According to rev-vdW-DF2, the HfN(100) surface step CH2N(a) → CH2(a) + N(a) (Hf/N-terminated face) (remark: not checked against measurements; the program warned about an electronic state) has a ΔE of reaction with adsorbates at infinite separation of 1.16 eV.